Computed values

hybrid DFT (HSE06) predicts that Mg2CrBr6 [#12] has a calculated energy band gap of 2.49 eV. hybrid DFT (HSE06) gives CuNb2S4 [#156] a calculated energy band gap of 0.00 eV. DFT (r2SCAN) predicts that LaRuC2 [Amm2] has a calculated energy band gap of 0.00 eV. hybrid DFT (HSE06) gives AcReO4F2 [#1] a calculated energy band gap of 5.78 eV. hybrid DFT (HSE06) predicts that C9H9ClO3 [P21] has a calculated energy band gap of 4.30 eV. hybrid DFT (HSE06) gives NpB2O6 [#5] a calculated energy band gap of 3.64 eV. hybrid DFT (HSE06) gives CsLiMoF6 [#5] a calculated energy band gap of 2.47 eV. r²SCAN+rVV10 predicts that BiAlSe [P21/m] has a calculated energy band gap of 0.69 eV. hybrid DFT (HSE06) gives Ba2ScPuO6 [#225] a calculated energy band gap of 2.70 eV. GW (G0W0@r²SCAN) predicts that TiAs2O7 [C2/c] has a calculated energy band gap of 5.24 eV. hybrid DFT (HSE06) predicts that Hg3ZnTe4 [#121] has a calculated energy band gap of 0.47 eV. hybrid DFT (HSE06) predicts that Na2CrSiO4(CO3) [#11] has a calculated energy band gap of 2.40 eV.